Simulation summary

trigonal InAuS$_2$ (space group P3m1, No. 156) | PET-MAD-S 1.6 (machine-learned potential) | lowest optical phonon at the zone centre (negative if imaginary) 24.93 cm⁻¹